Computed values

tetragonal Mg₄LaGa₃ (P4/mmm, tetragonal)
functional: hybrid DFT (HSE06)
bulk elastic modulus: 52 GPa

KTaO2 (R3m)
functional: DFT-LDA
bulk elastic modulus: 172 GPa

rhombohedral Ti₃V₃MoMn (R3̄, rhombohedral)
functional: DFT (PBEsol)
bulk elastic modulus: 171 GPa

trigonal CaTlO₆I (P312, trigonal)
functional: MACE-MPA-0 (machine-learned potential)
bulk elastic modulus: 74 GPa

LaCaPS (R-3m)
functional: DFT (PBEsol)
bulk elastic modulus: 59 GPa

tetragonal Ba₂Au₄InSi₃ (P4̄m2, tetragonal)
functional: hybrid DFT (HSE06)
bulk elastic modulus: 78 GPa

trigonal KIrS₂ (P3̄m1, trigonal)
functional: GAM
bulk elastic modulus: 68 GPa

RuAgCu2 (P2/m)
functional: MACE-MPA-0 (machine-learned potential)
bulk elastic modulus: 148 GPa

rhombohedral YTlSe₂ (R3̄m, rhombohedral)
functional: PET-OMat-S (machine-learned potential)
bulk elastic modulus: 40 GPa

tetragonal Ti₂NbGe₂ (P4/mbm, tetragonal)
functional: DFT (PBEsol)
bulk elastic modulus: 160 GPa

Y4SeS2 (R-3m)
functional: r2SCAN+rVV10
bulk elastic modulus: 79 GPa

tetragonal K₅CoSeO₂ (P4/mmm, tetragonal)
functional: DFT (r2SCAN)
bulk elastic modulus: 27 GPa

triclinic C₂₀H₁₃Br₂As (P1̄, triclinic)
functional: rVV10
bulk elastic modulus: 12 GPa

orthorhombic Ca₃YNP₂ (Immm, orthorhombic)
functional: DFT (PBEsol)
bulk elastic modulus: 73 GPa

thortveitite-type Y₂Si₂O₇
functional: DFT (r2SCAN)
bulk elastic modulus: 149 GPa
observed: Y2Si2O7 (γ, P21/c): bulk modulus = 112 GPa (ceramic)

fluorite-type PtAl₂ (Fm3̄m, cubic)
functional: DFT (PBEsol)
bulk elastic modulus: 140 GPa

ScZrTaO6 (P-31c), on the lattice of ScTiTaO6
functional: DFT (r2SCAN)
bulk elastic modulus: 239 GPa

orthorhombic Cd₃CaO₄ (Cmmm, orthorhombic)
functional: DFT (r2SCAN)
bulk elastic modulus: 139 GPa

hexagonal In₂SnC (P6₃/mmc, hexagonal)
functional: HISS
bulk elastic modulus: 83 GPa

CaTiSeO6 (P312)
functional: DFT (r2SCAN)
bulk elastic modulus: 119 GPa

tetragonal TaNi₆As (P4/mmm, tetragonal)
functional: MACE-MPA-0 (machine-learned potential)
bulk elastic modulus: 185 GPa

V2Ni3 (Cmcm)
functional: PET-OMat-S (machine-learned potential)
bulk elastic modulus: 192 GPa

orthorhombic Y₂ScGaN₄ (Fmmm, orthorhombic)
functional: MACE-MPA-0 (machine-learned potential)
bulk elastic modulus: 172 GPa

cubic VTaFe₄ (F4̄3m, cubic)
functional: DFT (PBEsol)
remark: doubtful
bulk elastic modulus: 207 GPa